When the (100) surface plane of MoFePtNi intermetallic (space group I-4m2) (7.2-Å-thick slab) is calculated with BEEF-vdW (remark: doubtful), the density of states within about 0.2 eV of the Fermi energy is 1.071 states/eV per atom, the spin polarization near the Fermi level is -16.23 % and the largest single-site spin moment (m_max) is 2.804 Bohr magnetons.

We ran HSE06 on the (0001) surface plane of Mg4In3 intermetallic (space group P6_3/m) (13.2-Å-thick slab) (remark: doubtful) and found that its density of states within about 0.2 eV of the Fermi energy is 0.273 states/eV per atom.

When a (100) film of BaPtAuBi2 (about 10 Å thick (on the ordered crystal's own axes), with P for the outermost Bi) is calculated with r²SCAN, the density of states within about 0.2 eV of the Fermi energy is 0.386 states/eV per atom.

We ran MS-PBEl on Rh4CoAl5 intermetallic (space group P4/mmm) and found that its density of states within about 0.2 eV of the Fermi energy is 0.222 states/eV per atom, its spin polarization near the Fermi level is 17.68 % and its largest single-site spin moment (m_max) is 0.655 Bohr magnetons.

When the (101) surface of PdTl2 (space group I4/mcm) (6.5 Å film) is calculated with r2SCAN+SOC, the density of states within about 0.2 eV of the Fermi energy is 0.467 states/eV per atom.

We ran HSE06 on the (001) surface plane of SrCaAg intermetallic (space group C2/m) (21.7-Å-thick slab) and found that its density of states within about 0.2 eV of the Fermi energy is 0.664 states/eV per atom.

We ran PBEsol on Mn3C2 (space group R-3c) and found that its density of states within about 0.2 eV of the Fermi energy is 0.693 states/eV per atom, its spin polarization near the Fermi level is 2.14 % and its largest single-site spin moment (m_max) is 1.760 Bohr magnetons.

We ran HISS on the (100) surface of CaRhSi (space group P4/nmm) (4.1 Å film) and found that its density of states within about 0.2 eV of the Fermi energy is 0.759 states/eV per atom.